Simulation summary

OZr2 (space group P4_2/mnm) by DFT-LDA => density of states within about 0.2 eV of the Fermi level 0.528 states/eV per atom
rutile vanadium dioxide(100) surface (space group P4_2/mnm), 4.5-Å-thick slab by PBEsol+U => density of states within about 0.2 eV of the Fermi level 0.143 states/eV per atom, spin polarisation near the Fermi level 100 %, largest spin moment on one atom 1.211 μB
Al2CoRu2(101) surface (space group I4/mmm), 9.0-Å-thick slab by r2SCAN meta-GGA (remark: doubtful) => density of states within about 0.2 eV of the Fermi level 0.666 states/eV per atom, spin polarisation near the Fermi level -19.01 %
IrNi5Zn4 (space group P4/mmm), (110) surface, 5.6 Å film by HSE06 hybrid DFT => density of states within about 0.2 eV of the Fermi level 0.351 states/eV per atom
Au5GaSr (space group I-4m2) by TASK => density of states within about 0.2 eV of the Fermi level 0.258 states/eV per atom
MoRuAl4 (space group Cmmm), (010) surface, 12.7 Å film by DFT (PBEsol) => density of states within about 0.2 eV of the Fermi level 0.619 states/eV per atom
Al5Co2Rh2Ru (space group Cm) by optB86b-vdW => density of states within about 0.2 eV of the Fermi level 0.195 states/eV per atom
NbTaW6 (space group Imm2) by OFR2 => density of states within about 0.2 eV of the Fermi level 0.358 states/eV per atom